We ran HSE06 on r²SCAN geometries on an O atom (of a hydroxyl; neighbours Zn at 1.96 Å (which has 5 O), Zn at 2.02 Å (4 O), Zn at 2.03 Å (4 O); H at 0.968 Å; 0.97 Å from the defect) at interstitial H (charge +1; as a hydroxyl; nearest metals Zn at 2.5 Å, Zn at 2.6 Å, Zn at 2.6 Å, Zn at 2.7 Å and Zn at 2.9 Å) in a-In-Zn-O (cation ratio In:Zn = 1:2) (remark: such values missed their lab check; a learned potential made the glass) and found that its ¹⁷O C_Q is -7.22 MHz and its asymmetry η<sub>Q</sub> of the quadrupole coupling tensor is 0.21.
We ran LAK on r²SCAN geometries on an O atom (bonded to 2 Ga and 1 Zn; 3.39 Å from the defect) at an O vacancy holding one H (charge +1; as H on metal; the missing O was bonded to 2 Ga and 1 Zn; nearest metals Ga at 1.8 Å, Ga at 2.2 Å, Zn at 2.4 Å, Ga at 2.9 Å and Ga at 3.1 Å) in a-Ga-Zn-O (cation ratio Ga:Zn = 5:1) (remark: such values missed their lab check; a learned potential made the glass) and found that its ¹⁷O C_Q is 5.44 MHz.
We ran HSE06 on r²SCAN geometries on an O atom (bonded to 4 In; 3.27 Å from the defect) at interstitial H (charge +1; as a hydroxyl; nearest metals In at 2.5 Å, Ga at 2.6 Å, In at 2.6 Å, Ga at 2.8 Å and In at 2.8 Å) in amorphous In-Ga oxide (In:Ga = 2:1) (remark: such values missed their lab check; a learned potential made the glass) and found that its ¹⁷O C_Q is 4.38 MHz.
We ran HSE06 on r²SCAN geometries on an O atom (bonded to 3 In at 2.11 to 2.14 Å) in a-In-Zn-O (cation ratio In:Zn = 1:1) (defect-free, quenched sample 6) (remark: such values missed their lab check; a learned potential made the glass) and found that its ¹⁷O C_Q is 4.45 MHz.